Calculated properties

Al2Cu2La (I4/mmm) by r2SCAN → interband ε2 (3 eV) 10, interband ε2 (5 eV) 7.8
RuCo2Cr (P4/mmm) by r2SCAN → interband ε2 (0.5 eV) 54, interband ε2 (0.75 eV) 43, interband ε2 (1 eV) 52, interband ε2 (1.25 eV) 42, interband ε2 (1.5 eV) 35, interband ε2 (2 eV) 48